DFT results

transition state of the gas-phase ligand exchange NiCp(NO) + AlH3 → NiH(NO) + AlH2Cp, singlet path, step 1 of 2 by ωB97X-D3(BJ) (remark: spin-contaminated) => Ni-C internuclear distance for the bond broken in going from reactants to products 2.13 Å, Ni–C Mayer BO (bond cleaved in the reaction) 1.70, Al-H internuclear distance for the bond broken in going from reactants to products 1.60 Å, Al–H Mayer BO (bond cleaved in the reaction) 0.89, Ni–H separation for the bond created by the reaction 2.55 Å, Ni-H MBO (bond formed on reaction) 0.06
product complex of the gas-phase protolysis Ni(CH2CHCH2)Cp + PH3 → Ni(CH2CHCH2)(PH2) + CpH, singlet by ωB97X-D3(BJ) => Ni-C internuclear distance for the bond broken in going from reactants to products 2.06 Å, Ni–C Mayer BO (bond cleaved in the reaction) 1.02, H-P internuclear distance for the bond broken in going from reactants to products 2.60 Å, H–P Mayer BO (bond cleaved in the reaction) 0.02, Ni–P separation for the bond created by the reaction 2.22 Å, Ni-P MBO (bond formed on reaction) 0.83